Calculated properties

Crystal  System  Functional  Remark  Result
Co(tmeda)Cl adsorbed on Co(0001)  tmeda: tetramethylethylenediamine  optB88-vdW//rev-vdW-DF2  the same calculation in rev-vdW-DF2 missed its lab check; a pose with a barely broken bond is lower; some starts fell apart, so it may be short-lived  formation energy (against Co(s), CH4(g), NH3(g), HCl(g) and H2(g)) 3.20 eV
CHCHCCHCO_ads on iridium (100)  -  RPBE//rev-vdW-DF2  the same calculation in rev-vdW-DF2 missed its lab check  formation energy (against CH4(g), H2O(g) and H2(g)) 6.21 eV
NH2 adsorbed on the Ru(0001) surface precovered with 2.9 × 10^14 CH2CHCH2/cm²  lateral cell area: 1.02 nm²  optB88-vdW//rev-vdW-DF2  the same calculation in rev-vdW-DF2 missed its lab check on clean surfaces  formation energy (against NH3(g) and H2(g)) -0.58 eV; change in adsorption energy from the clean surface (positive if weaker) 0.15 eV
(CH3)3CN adsorbed on Si-terminated tetragonal MoSi2(112) precovered with 7.3 N per nm²  1.24 nm² cell  rev-vdW-DF2  this method missed its lab check on clean surfaces; the surface itself rearranges; an adsorbed state may be short-lived; the layer has a lower arrangement that the search missed; may include a further rebuilding of the surface  formation energy (against CH4(g), NH3(g) and H2(g)) 1.88 eV
cyclo[CCCHCHCHCH] adsorbed on Rh(100)  -  rev-vdW-DF2  this method missed its lab check  formation energy (against CH4(g) and H2(g)) 5.35 eV
O vacancy near the interface of HfO2/SiO2 on Si(001) (model 2)  4.6 Å into the amorphous HfO2 from interface 3, the second interface of SiO2 with HfO2, at a site bonded to 3 Hf, Fermi level at the VBM of Si, against O2 molecules  HISS  one site in one model; not checked against measurements  formation energy (charge 0) 7.13 eV
interstitial F in amorphous In-Ga-Zn-O with an In:Ga:Zn atomic ratio of 1:3:2  site where it relaxes to a fluoride ion in the -1 charge state, F coordinated to Ga (2.00 Å) and In (2.24 Å), Fermi level at the CBM, relative to ½F2  DD-PBE0  a learned potential made the glass; not checked against measurements; one site in one model  formation energy (charge -1) -4.12 eV
Ni(dmap) adsorbed on Ni/Si-terminated NiSi(111) precovered with 13.0 Si per nm²  1.54 nm² cell, dmap: 1-dimethylamino-2-propoxide  rev-vdW-DF2  this method missed its lab check on clean surfaces; the surface itself rearranges; the search may have missed a lower arrangement of the layer  formation energy (against Ni(s), CH4(g), H2O(g), NH3(g) and H2(g)) 1.73 eV